Y₂S₃ (C2/m), using the Sc₂S₃ cell parameters by PET-OMat-S (machine-learned potential) -> lowest Γ-point phonon frequency excluding acoustic modes (imaginary reported as negative) 98.78 cm^-1
MnTiF₆ (Fm3̄m) by GGA-PBEsol -> lowest Γ-point phonon frequency excluding acoustic modes (imaginary reported as negative) -26.68 cm^-1
Ti4PdPt3Ge4 (P-43m) by HSE -> lowest Γ-point phonon frequency excluding acoustic modes (imaginary reported as negative) 110.8 cm^-1
ordered GeS₀.₅Se₀.₂₅Te₀.₂₅ (Cm), at a pressure of 2 GPa by GGA-PBEsol -> lowest Γ-point phonon frequency excluding acoustic modes (imaginary reported as negative) 58.32 cm^-1